Simulation summary

| crystal | space group | case | method | remark | result |
|---|---|---|---|---|---|
| tetragonal Nb2FePdSn2 | I-42d | conduction-band electrons | HSE06+SOC | - | Seebeck coefficient (1e+18 cm⁻³ doping, 300 K) -537 uV/K; Seebeck coefficient (1e+19 cm⁻³ doping, 300 K) -341 uV/K; Seebeck coefficient (1e+20 cm⁻³ doping, 300 K) -160 uV/K; Seebeck coefficient (1e+21 cm⁻³ doping, 300 K) -50 uV/K |
| monoclinic Y2ScIn3Se6 | C2/m | conduction-band electrons | r2SCAN+SOC | The undoped crystal's own electrons and holes change the coefficient by 10 μV/K or more up to 10¹⁸ per cm³ at 600 K and up to 10¹⁹ at 900 K, and the second set's often at heavier doping and lower temperature too. Those values, of which some even have their sign reversed, hang on the gap, and on giving electrons and holes the same relaxation time. r2SCAN usually makes a gap too narrow. HSE06 gives these bands a gap of 0.95 eV | Seebeck coefficient (1e+18 cm⁻³ doping, 300 K) -657 uV/K; Seebeck coefficient (1e+19 cm⁻³ doping, 300 K) -459 uV/K; Seebeck coefficient (1e+20 cm⁻³ doping, 300 K) -263 uV/K; Seebeck coefficient (1e+21 cm⁻³ doping, 300 K) -82 uV/K |
| triclinic BaGeB2S6 | P1 | conduction-band electrons | HSE06+SOC | - | Seebeck coefficient (1e+18 cm⁻³ doping, 300 K) -598 uV/K; Seebeck coefficient (1e+19 cm⁻³ doping, 300 K) -400 uV/K; Seebeck coefficient (1e+20 cm⁻³ doping, 300 K) -209 uV/K; Seebeck coefficient (1e+21 cm⁻³ doping, 300 K) -70 uV/K |
| monoclinic In(TeO3)Cl | P21/c | holes in the valence band | HSE06+SOC | - | Seebeck coefficient (1e+18 cm⁻³ doping, 300 K) 687 uV/K; Seebeck coefficient (1e+19 cm⁻³ doping, 300 K) 489 uV/K; Seebeck coefficient (1e+20 cm⁻³ doping, 300 K) 293 uV/K; Seebeck coefficient (1e+21 cm⁻³ doping, 300 K) 109 uV/K |
| triclinic Au3ScO6 | P-1 | conduction-band electrons | r2SCAN+SOC | The undoped crystal's own electrons and holes change the coefficient by 10 μV/K or more up to 10¹⁸ per cm³ at 900 K, and the second set's often at heavier doping and lower temperature too. Those values hang on the gap, and on giving electrons and holes the same relaxation time. r2SCAN usually makes a gap too narrow. HSE06 gives these bands a gap of 2.52 eV | Seebeck coefficient (1e+18 cm⁻³ doping, 300 K) -718 uV/K; Seebeck coefficient (1e+19 cm⁻³ doping, 300 K) -520 uV/K; Seebeck coefficient (1e+20 cm⁻³ doping, 300 K) -322 uV/K; Seebeck coefficient (1e+21 cm⁻³ doping, 300 K) -130 uV/K |
| monoclinic CuHgInTe3 | Cm | conduction-band electrons | HSE06+SOC | - | Seebeck coefficient (1e+18 cm⁻³ doping, 300 K) -124 uV/K; Seebeck coefficient (1e+19 cm⁻³ doping, 300 K) -45 uV/K |
| Ag2TeS3 | Cc | holes | r2SCAN+SOC | - | Seebeck coefficient (1e+18 cm⁻³ doping, 300 K) 628 uV/K; Seebeck coefficient (1e+19 cm⁻³ doping, 300 K) 430 uV/K; Seebeck coefficient (1e+20 cm⁻³ doping, 300 K) 239 uV/K; Seebeck coefficient (1e+21 cm⁻³ doping, 300 K) 94 uV/K |
| tetragonal SrSnTa2O7 | I-4m2 | conduction-band electrons | HSE06+SOC | - | Seebeck coefficient (1e+18 cm⁻³ doping, 300 K) -470 uV/K; Seebeck coefficient (1e+19 cm⁻³ doping, 300 K) -272 uV/K; Seebeck coefficient (1e+20 cm⁻³ doping, 300 K) -92 uV/K; Seebeck coefficient (1e+21 cm⁻³ doping, 300 K) -18 uV/K |
| tetragonal BiCuOS | P4/nmm | holes in the valence band | HSE06+SOC | - | Seebeck coefficient (1e+18 cm⁻³ doping, 300 K) 635 uV/K; Seebeck coefficient (1e+19 cm⁻³ doping, 300 K) 438 uV/K; Seebeck coefficient (1e+20 cm⁻³ doping, 300 K) 247 uV/K; Seebeck coefficient (1e+21 cm⁻³ doping, 300 K) 99 uV/K |
| (NH4)2NaAlF6 | Fm-3m | electrons | HSE06+SOC | - | Seebeck coefficient (1e+18 cm⁻³ doping, 300 K) -413 uV/K; Seebeck coefficient (1e+19 cm⁻³ doping, 300 K) -221 uV/K; Seebeck coefficient (1e+20 cm⁻³ doping, 300 K) -72 uV/K |
| cubic ScCu4In | F-43m | conduction-band electrons | r2SCAN+SOC | The undoped crystal's own electrons and holes change the coefficient by 10 μV/K or more up to 10²⁰ per cm³ at 300 K, up to 10²⁰ at 600 K and up to 10²⁰ at 900 K, and the second set's often at heavier doping and lower temperature too. Those values, of which some even have their sign reversed, hang on the overlap, and on giving electrons and holes the same relaxation time. r2SCAN can close a real gap. HSE06 gives these bands no gap | Seebeck coefficient (1e+18 cm⁻³ doping, 300 K) 19 uV/K; Seebeck coefficient (1e+19 cm⁻³ doping, 300 K) 18 uV/K; Seebeck coefficient (1e+20 cm⁻³ doping, 300 K) 7 uV/K; Seebeck coefficient (1e+21 cm⁻³ doping, 300 K) -27 uV/K |
| monoclinic BaMg2Al2N4 | Cm | conduction-band electrons | r2SCAN+SOC | - | Seebeck coefficient (1e+18 cm⁻³ doping, 300 K) -503 uV/K; Seebeck coefficient (1e+19 cm⁻³ doping, 300 K) -307 uV/K; Seebeck coefficient (1e+20 cm⁻³ doping, 300 K) -132 uV/K; Seebeck coefficient (1e+21 cm⁻³ doping, 300 K) -37 uV/K |